parallel bilayer of GaSe-type AlS in AbbA AbbA stacking, sites labeled bottom to top, uppercase for anions and lowercase for cations | optB86b-vdW (remark: not checked against measurements) | relative energy with respect to AbbA BccB stacking: 60.59 meV per unit cell | interlayer gap Δz between the interfacial atomic planes: 3.722 angstrom
a bilayer of GaSe-type Ga2SSe (S-Ga-Ga-Se from the bottom) midway between AbbA BccB and AbbA CaaC stacking, sites lettered from the bottom, anions in capitals | rev-vdW-DF2 (remark: not checked against measurements; sensitive to the choice of valence shells) | relative energy with respect to AbbA BccB stacking: 15.36 meV per unit cell | interlayer gap Δz between the interfacial atomic planes: 3.290 angstrom
bilayer of GaSe-type GaInSe2 (Se-Ga-In-Se from the bottom) midway between AbbA BccB and AbbA CaaC stacking, sites labeled bottom to top, uppercase for anions and lowercase for cations | r2SCAN+rVV10 (remark: not checked against measurements) | relative energy with respect to AbbA BccB stacking: 17.33 meV per unit cell | interlayer gap Δz between the interfacial atomic planes: 3.338 angstrom | Δφ (electrostatic potential in vacuum, above minus below): -484.7 mV
bilayer of GaSe-type GaInS2 (S-Ga-In-S from the bottom) on GaSe in AbbA AbbA stacking, stacking order: bottom → top, anions: uppercase, in-plane lattices: strained to match | optB86b-vdW (remark: not checked against measurements; sensitive to the choice of valence shells) | relative energy with respect to AbbA BccB stacking: 74.64 meV per unit cell | interlayer gap Δz between the interfacial atomic planes: 3.794 angstrom
a parallel bilayer of GaSe-type InS midway between AbbA BccB and AbbA CaaC stacking, sites lettered from the bottom, anions in capitals | rev-vdW-DF2 (remark: not checked against measurements) | relative energy with respect to AbbA BccB stacking: 19.79 meV per unit cell | interlayer gap Δz between the interfacial atomic planes: 3.077 angstrom
a parallel bilayer of GaSe-type InTe midway between AbbA BccB and AbbA CaaC stacking, sites lettered from the bottom, anions in capitals | LDA (remark: not checked against measurements) | relative energy with respect to AbbA BccB stacking: 28.77 meV per unit cell | interlayer gap Δz between the interfacial atomic planes: 3.279 angstrom
parallel-stacked bilayer GaS (AbbA AbbA), with +4% biaxial strain applied, stacking notation starts at the bottom, capitals mark anions | optB86b-vdW (remark: not checked against measurements) | relative energy with respect to AbbA BccB stacking: 79.01 meV per unit cell | interlayer gap Δz between the interfacial atomic planes: 3.754 angstrom